Q: What does r2SCAN+rVV10 give for GaGeSe in R3̄m, rhombohedral (for T = 300 K)?
A: The third-order force as a percentage of the second-order force for classical thermal displacements is 16, the Γ_4ph as a percentage of Γ_total for heat-carrying phonons is 7 and the coherence contribution to lattice thermal conductivity in percent is 0.00.

Q: What does r²SCAN give for copper metagermanate in P2₁/c, monoclinic (for T = 300 K)?
A: The third-order force as a percentage of the second-order force for classical thermal displacements is 14, the Γ_4ph as a percentage of Γ_total for heat-carrying phonons is 4 and the coherence contribution to lattice thermal conductivity in percent is 4.

Task: estimate the r²SCAN result for SnBeAsP in I2₁2₁2₁, orthorhombic (for T = 600 K).
Answer: third-order force as a percentage of the second-order force for classical thermal displacements 22, Γ_4ph as a percentage of Γ_total for heat-carrying phonons 12 and coherence contribution to lattice thermal conductivity in percent 1

Q: What does r2SCAN+rVV10 give for 2H-moly disulfide (for T = 300 K)?
A: The third-order force as a percentage of the second-order force for classical thermal displacements is 11, the Γ_4ph as a percentage of Γ_total for heat-carrying phonons is 2 and the coherence contribution to lattice thermal conductivity in percent is 0.00.

Q: What does r²SCAN give for NaKSi₂O₅ in P2₁/c, monoclinic (for T = 300 K)?
A: The third-order force as a percentage of the second-order force for classical thermal displacements is 14, the Γ_4ph as a percentage of Γ_total for heat-carrying phonons is 12 and the coherence contribution to lattice thermal conductivity in percent is 19.

Q: What does r2SCAN+rVV10 give for MnSr₃As₃ in Pnma, orthorhombic (for T = 600 K)?
A: The third-order force as a percentage of the second-order force for classical thermal displacements is 29, the Γ_4ph as a percentage of Γ_total for heat-carrying phonons is 14 and the coherence contribution to lattice thermal conductivity in percent is 26.

Task: estimate the r²SCAN result for InAuTi in F4̄3m, cubic (for T = 300 K).
Answer: third-order force as a percentage of the second-order force for classical thermal displacements 17, Γ_4ph as a percentage of Γ_total for heat-carrying phonons 7 and coherence contribution to lattice thermal conductivity in percent 1

Q: What does r2SCAN+U give for BaCo2(PO4)2 in R-3 (at 600 K)?
A: The third-order force as a percentage of the second-order force for classical thermal displacements is 19, the Γ_4ph as a percentage of Γ_total for heat-carrying phonons is 16 and the coherence contribution to lattice thermal conductivity in percent is 19.

Task: estimate the r2SCAN+rVV10 result for Ca3BiN in P63/mmc (at 600 K).
Answer: third-order force as a percentage of the second-order force for classical thermal displacements 21, Γ_4ph as a percentage of Γ_total for heat-carrying phonons 18 and coherence contribution to lattice thermal conductivity in percent 9

Task: estimate the r2SCAN+U result for RbNiCl3 in P63/mmc (at 300 K).
Answer: third-order force as a percentage of the second-order force for classical thermal displacements 25, Γ_4ph as a percentage of Γ_total for heat-carrying phonons 30 and coherence contribution to lattice thermal conductivity in percent 13

Task: estimate the r2SCAN+U result for RuNiCaO₆ in C2, monoclinic (for T = 300 K).
Answer: third-order force as a percentage of the second-order force for classical thermal displacements 16, Γ_4ph as a percentage of Γ_total for heat-carrying phonons 7 and coherence contribution to lattice thermal conductivity in percent 5

Q: What does r2SCAN+U give for FeMg₂F₆ in P4₂/mnm, tetragonal (for T = 300 K)?
A: The third-order force as a percentage of the second-order force for classical thermal displacements is 20, the Γ_4ph as a percentage of Γ_total for heat-carrying phonons is 10 and the coherence contribution to lattice thermal conductivity in percent is 7.

Q: What does r2SCAN+rVV10 give for Ba8SrSb6 in R-3 (at 300 K)?
A: The third-order force as a percentage of the second-order force for classical thermal displacements is 20, the Γ_4ph as a percentage of Γ_total for heat-carrying phonons is 12 and the coherence contribution to lattice thermal conductivity in percent is 18.

Q: What does r²SCAN give for CuY₂KS₄ in Cmcm, orthorhombic (for T = 300 K)?
A: The third-order force as a percentage of the second-order force for classical thermal displacements is 20, the Γ_4ph as a percentage of Γ_total for heat-carrying phonons is 12 and the coherence contribution to lattice thermal conductivity in percent is 5.

Task: estimate the r²SCAN result for ytterbium thioaluminate in Cccm, orthorhombic (for T = 600 K).
Answer: third-order force as a percentage of the second-order force for classical thermal displacements 23, Γ_4ph as a percentage of Γ_total for heat-carrying phonons 17 and coherence contribution to lattice thermal conductivity in percent 14

Q: What does r²SCAN give for calcium indium sulfide in Cccm, orthorhombic (for T = 300 K)?
A: The third-order force as a percentage of the second-order force for classical thermal displacements is 18, the Γ_4ph as a percentage of Γ_total for heat-carrying phonons is 11 and the coherence contribution to lattice thermal conductivity in percent is 13.

Q: What does r2SCAN+rVV10 give for Sn₂Te₅ in C2/m, monoclinic (for T = 300 K)?
A: The third-order force as a percentage of the second-order force for classical thermal displacements is 21, the Γ_4ph as a percentage of Γ_total for heat-carrying phonons is 15 and the coherence contribution to lattice thermal conductivity in percent is 9.

Q: What does r2SCAN+rVV10 give for GaSr₂SbSe₅ in Cmc2₁, orthorhombic (for T = 600 K)?
A: The third-order force as a percentage of the second-order force for classical thermal displacements is 28, the Γ_4ph as a percentage of Γ_total for heat-carrying phonons is 19 and the coherence contribution to lattice thermal conductivity in percent is 42.

Task: estimate the r²SCAN result for AlCo₄CuSe₈ in F4̄3m, cubic (for T = 300 K).
Answer: third-order force as a percentage of the second-order force for classical thermal displacements 15, Γ_4ph as a percentage of Γ_total for heat-carrying phonons 4 and coherence contribution to lattice thermal conductivity in percent 2

Q: What does r²SCAN give for Li2CdSiO4 in Pmn21 (at 300 K)?
A: The third-order force as a percentage of the second-order force for classical thermal displacements is 17, the Γ_4ph as a percentage of Γ_total for heat-carrying phonons is 6 and the coherence contribution to lattice thermal conductivity in percent is 4.

Task: estimate the r2SCAN+rVV10 result for SnP₂O₆F₂ in P3̄, trigonal (for T = 600 K).
Answer: third-order force as a percentage of the second-order force for classical thermal displacements 18, Γ_4ph as a percentage of Γ_total for heat-carrying phonons 24 and coherence contribution to lattice thermal conductivity in percent 16

Q: What does r²SCAN give for BaYAgO3 in P21/m (at 600 K)?
A: The third-order force as a percentage of the second-order force for classical thermal displacements is 27, the Γ_4ph as a percentage of Γ_total for heat-carrying phonons is 19 and the coherence contribution to lattice thermal conductivity in percent is 20.

Q: What does r²SCAN give for Pt₄PdS₈ in R3̄m, rhombohedral (for T = 600 K)?
A: The third-order force as a percentage of the second-order force for classical thermal displacements is 22, the Γ_4ph as a percentage of Γ_total for heat-carrying phonons is 26 and the coherence contribution to lattice thermal conductivity in percent is 24.

Q: What does r2SCAN+rVV10 give for Sn2O3 in R-3 (at 600 K)?
A: The third-order force as a percentage of the second-order force for classical thermal displacements is 22, the Γ_4ph as a percentage of Γ_total for heat-carrying phonons is 8 and the coherence contribution to lattice thermal conductivity in percent is 3.